According to DFT (PBE), a neutral Si vacancy in SiGe2N4 (P21/m) (28-atom cell, from the pure elements) (remark: doubtful: it includes the strain energy of another functional's geometry) has an E_form of 10.8 eV.